First-principles data

Ag7Cu2 (C2/m), neutral Cu vacancy, 36-atom cell
functional: PBEsol
DOS near EF (about ±0.4 eV): 0.302 states/eV per atom

Mg₂Au₉Zn (No. 123), mercury substitutional on gold (site 1 of 4), site fraction 1/18
functional: PBEsol
remark: doubtful
DOS near EF (about ±0.4 eV): 0.294 states/eV per atom